1. Y3ScIn2N6 (Pmmm), +1% biaxial strain in the (001) plane: LDA calculated band-gap energy 0.2 eV